Simulation summary

tetragonal Ti<sub>5</sub>Pt<sub>4</sub>Pd (P4/mmm) was studied in BEEF-vdW, where its average DOS within approximately ±0.4 eV of the Fermi level equals 1.069 states/eV per atom.

rhombohedral NiGeO<sub>3</sub> (R-3) was studied in HISS, where its total magnetic moment per atom equals 0.40 μ_B/atom.

Zn<sub>Au</sub>[0] in orthorhombic RbAuZnS<sub>2</sub> (Cmme) (30 atoms per supercell, pure elements as reference) was studied in PET-MAD-S 1.6 (machine-learned potential), where its defect formation energy equals -0.08 eV.

tetragonal Ru<sub>2</sub>NiAl<sub>3</sub> (P4/mmm) was studied in GGA-PBEsol, where its theoretical electronic band gap equals 0.00 eV.

Within GW (G0W0 from r2SCAN), a neutral Cu-on-As antisite in CuAsO4 (C2/c) (36-atom cell) is found to have a theoretical maximum gap around the Fermi energy of 1.249 eV and a theoretical ε(lowest unoccupied) − ε(highest occupied) of 1.249 eV.

the (10-10) hexagonal YH<sub>3</sub>O<sub>3</sub> surface (film thickness 10.8 Å) was studied in N12-SX, where its CBM depth below vacuum equals 1.30 eV.

Within r²SCAN, Ge substituting for P in Mg3Pb3P2TeO14 (P321) (1 in 4) is found to have a unit cell dimension a of 8.429 Å, a lattice constant c of 5.222 Å, an average distance from the impurity site to the 4 nearest atoms of 1.754 Å and a per-atom volume change ΔV/V<sub>0</sub> of 0.190 %.

Within HISS+SOC, the (11-20) surface of Pb3SnS3Se (R3m) (8.4 Å film) is found to have a theoretical minimum direct band gap of 1.671 eV.

Within r2SCAN+rVV10, Cd<sub>V</sub> in A15 V<sub>3</sub>Pd (Pm-3n) (1 out of 24) is found to have a ΔE<sub>sub</sub> of 0.88 eV.

Within r²SCAN, Al substituting for Zn in NaZnP (P63/mmc) (1 in 8) is found to have a unit cell dimension a of 4.000 Å, a lattice constant c of 8.760 Å, an average distance from the impurity site to the 3 nearest atoms of 2.323 Å and a per-atom volume change ΔV/V<sub>0</sub> of 1.721 %.

The (110) surface of Mg3Pb4Se7 (C2/m) (8.0 Å film) was studied in HSE, where its CBM depth below vacuum equals 2.92 eV.

Within r²SCAN, Cd<sub>Ga</sub> (site 2 of 7) in rhombohedral Ga<sub>7</sub>AlP<sub>4</sub>As<sub>4</sub> (R3m) (14.3% Cd doping) is found to have a unit cell dimension a of 3.924 Å, a lattice constant c of 79.10 Å, an average distance from the impurity site to the 4 nearest atoms of 2.629 Å and a per-atom volume change ΔV/V<sub>0</sub> of 2.252 %.

the (100) orthorhombic RhCo<sub>5</sub>Ni<sub>2</sub> surface (Pmmn) (film thickness 6.0 Å) was studied in GGA-PBEsol, where its specific surface energy equals 2.44 J m-2.

the (010) monoclinic MgCdS<sub>2</sub> surface (Cm) (film thickness 6.1 Å) was studied in HSE, where its specific surface energy equals 0.53 J m-2.

tetragonal Tl<sub>6</sub>SI<sub>4</sub> (P4/mnc) was studied in HSE06+SOC, where its theoretical maximum gap around the Fermi energy equals 2.075 eV and its theoretical ε(lowest unoccupied) − ε(highest occupied) equals 2.075 eV. Experimentally, it has a band gap of 2.04 eV.

Within LDA, Se substituting for Si in CdI2-type SiS2 (P-3m1) (1 in 9) is found to have a theoretical maximum gap around the Fermi energy of 1.440 eV and a theoretical ε(lowest unoccupied) − ε(highest occupied) of 1.440 eV.

Within GGA-PBEsol, orthorhombic Ta<sub>2</sub>RuCoNi<sub>4</sub> (Cmmm) is found to have a longitudinal sound speed in the polycrystalline material of 5.777 km s⁻¹, a shear sound speed (polycrystalline) of 3.140 km s⁻¹ and a Debye temperature derived from elastic moduli of 452.5 K.

K3NaH4S4 (P1) was studied in G0W0+BSE, where its median energy of optical excitations equals 8.537 eV.

Within r2SCAN+D3(BJ), orthorhombic Rb<sub>2</sub>MgClBr<sub>3</sub> (Immm) is found to have a CBM effective mass of 0.37 m₀.

Sb<sub>S</sub> (site 1 of 2) in rhombohedral GaAlS<sub>3</sub> (R32) (1 out of 24) was studied in CAM-B3LYP, where its theoretical maximum gap around the Fermi energy equals 3.591 eV, its theoretical ε(lowest unoccupied) − ε(highest occupied) equals 3.591 eV, its net spin magnetisation per cell equals 1 μ_B and its largest local magnetic moment (spin contribution) equals 0.425 μ_B.

Within GGA-PBEsol, the (100) surface of Zr2ZnN (Cmcm) (8.1 Å film) is found to have a work function φ of 3.22 eV.

Within r²SCAN, Bi<sub>Ta</sub> in trigonal TaSi<sub>4</sub>C<sub>5</sub> (P3m1) (1 out of 4) is found to have an average DOS within approximately ±0.4 eV of the Fermi level of 0.164 states/eV per atom.

Within r2SCAN+SOC, hexagonal Sc<sub>3</sub>Ga<sub>4</sub>Ge<sub>2</sub> (P-62m) (remark: doubtful: it includes the strain energy of another functional's geometry) is found to have a formation enthalpy of -0.56 eV/atom.

the (11-20) rhombohedral CuGeAsS surface (R3m) (film thickness 3.8 Å) was studied in LDA, where its CBM depth below vacuum equals 4.27 eV.